Calculated properties

When the barium iron rhodium oxide Ba3Fe2RhO9 in P63mc is calculated with r2SCAN+U, the pressure coefficient of the band gap dE_g/dP is -14.0 meV/GPa, the theoretical ∂Eg/∂(ln V) is 1.73 eV, the theoretical V(∂Eg^dir/∂V) is 1.73 eV, the slope of ln(magnetic moment) vs. ln(volume) is 0.25 and the bulk modulus is 123 GPa.
We ran r2SCAN on the Pa-Sc-Os compound PaSc2Os3 in P-3m1 and found that its Bader volume averaged over Pa sites is 18.1 Å^3, its Bader volume averaged over Sc sites is 9.8 Å^3 and its Bader volume averaged over Os sites is 23.2 Å^3.
We ran r2SCAN+rVV10 on BaCaI4 in P2/m and found that its in-plane effective electron mass m*e,∥ is 0.55 m_e, its electron DOS effective mass is 0.94 m_e, its NC (300 K) is 2.3e+19 cm⁻³, its energy separation between the two lowest conduction bands is 0.32 eV, its hole effective mass is 0.98 m_e and its in-plane hole mass is 1.9 m_e.
We ran r2SCAN on the titanium palladium telluride TiPd9Te2 in P4/mmm and found that its worst-axis ρ0λ is 25.3 ×10⁻¹⁶ Ω m².
When K2NaAg3(CN)6 in P-31m is calculated with r2SCAN shifted to the HSE06 gap, the direct-transition absorption onset at α = 1 × 10⁴ cm⁻¹ is 3.67 eV, the theoretical optical absorption onset relative to Eg is 0.00 eV, the direct-transition absorption onset at α = 10 × 10⁴ cm⁻¹ is 3.80 eV, the direct optical absorption coefficient α at λ = 589 nm is 0.00 per μm and the theoretical maximum power conversion efficiency of a 0.5 μm thick solar cell from direct absorption is 0.6 %.
We ran r2SCAN on the Ta-V-Rh compound TaVRh in P4mm and found that its Ta 5d orbital occupancy per atom is 3.9, its occupied Ta 5d band center relative to the Fermi level is -2.58 eV, its V 3d orbital occupancy per atom is 3.9, its occupied V 3d band center relative to the Fermi level is -1.81 eV, its Rh 4d orbital occupancy per atom is 8.2 and its occupied Rh 4d band center relative to the Fermi level is -3.40 eV.
We ran HSE06 on SrAu2Sn in P63/mmc and found that its theoretical VBM–CBM gap is 0.00 eV.
We ran r2SCAN on the Sc-Cu-Zn compound Sc6Cu7Zn16 in Fm-3m and found that its formation energy from the elements is -0.32 eV/atom.
When La3Mo4O16F in P-1 is calculated with r2SCAN, the zz component of the F electric-field-gradient tensor in its principal axis system is -3.58 ×10²¹ V/m² and the EFG asymmetry (F) is 0.71.
We ran r2SCAN+rVV10 on the palladium iridium selenide PdIr3Se8 in C2/m and found that its small-sphere absorption in water over the 400–700 nm range is 17 μm²/μm³ and its small-sphere absorption in water over the 700–1350 nm range is 6.6 μm²/μm³.
When Ag3HfBr2F6 in C2/m is calculated with r2SCAN, the worst-axis ρ0λ is 142 ×10⁻¹⁶ Ω m² and the transport spin polarization is -75 %.
We ran r2SCAN on the Ni-Cu compound Ni8Cu in I4/mmm and found that its net spin moment is 0.63 μB/atom.